Simulation summary

## cleavage of Si$_{3}$H$_{8}$* into SiH$_{3}$SiH$_{2}$SiH$_{2}$* + H* on a CoSi$_{2}$(111) slab terminated by Si and pre-covered by 1.8 PF$_{3}$ per nm², supercell area of 1.12 nm²
r²SCAN+rVV10//rev-vdW-DF2 results
remark: the same calculation in rev-vdW-DF2 missed its lab check on clean surfaces' barriers; the clean surface's value is doubtful; it binds differently on the clean surface
ΔE$_{TS}$ relative to the clean surface (gas-phase reference for both): 0.10 eV

## adsorbed TaF$_{5}$ reacting with adsorbed H to give adsorbed TaF$_{4}$ plus adsorbed HF on the Al-terminated (110) surface of Al$_{3}$Ta precovered with 17.2 H per nm², supercell area of 1.4 nm²
optB88-vdW//rev-vdW-DF2 results
remark: the same calculation in rev-vdW-DF2 missed its lab check on clean surfaces' barriers; the barrier may be too high, as the path starts above the reactants' lowest state; the surface itself rearranges; the layer rearranges into a higher form than its reference, and a lower one may exist; the search may have missed a lower arrangement of the layer; may include a further rebuilding of the surface; only an estimate, as no saddle converged; it binds differently on the clean surface
ΔE$_{TS}$ relative to the clean surface (gas-phase reference for both): 3.06 eV